{"formula": "Ti", "sg": "P63/mmc", "case": "Fe on Ti's site at the top of the slip by 1/3[-12-10] on (10-10)", "xc": "r2SCAN", "remark": "this method probably overstates the magnetism", "distance between iron and its closest atom, for Fe on the site nearest the fault plane [angstrom]": 2.556, "Fe nearest-neighbour distance far from the fault plane [angstrom]": 2.815}
{"formula": "Ta", "sg": "Im-3m", "case": "Fe on Ta's site at the 1/2⟨111⟩ screw dislocation, Burgers vector 1/2⟨111⟩, line along ⟨111⟩, one defect per 8.5 Å of line", "xc": "PBEsol", "shortest interatomic distance to Fe in the bulk crystal [angstrom]": 2.75, "Lowdin charge of Fe, bulk [e]": 0.37}
{"formula": "cubic W", "sg": "Im-3m, cubic", "case": "Fe_W at a ⟨100⟩-type edge dislocation, Burgers vector ⟨100⟩, line along ⟨011⟩, glide plane (011), one defect per 8.9 Å of line", "xc": "PBEsol", "Fe nearest-neighbour distance at the dislocation core [angstrom]": 2.45, "Loewdin partial charge of the iron atom at the dislocation core [e]": 0.33, "distance r from the core center, most stable site [angstrom]": 1.8, "ΔV/V (Voronoi) of its most favorable site in the clean core [%]": -5.7}
{"formula": "GaSb", "sg": "F-43m", "case": "Fe on Ga's site at the Sb core of the 90° Shockley partial, Burgers vector 1/6⟨112⟩, line along ⟨110⟩, glide plane (111), core structure: glide set, with the double-period reconstruction, one defect per 17.3 Å of line", "xc": "r2SCAN", "shortest bond length of Fe at the dislocation core in the -1 charge state [angstrom]": 2.63, "Löwdin charge on Fe at the dislocation core in charge state -1 [e]": 0.84, "Hirshfeld magnetic moment of Fe at the dislocation core in charge state -1 [μ_B]": 3.31, "distance of the lowest-energy site from the dislocation core centre, charge state -1 [angstrom]": 0.6, "excess Voronoi volume, in the undecorated dislocation core, of the lowest-energy site for defect charge -1 [%]": 2.0}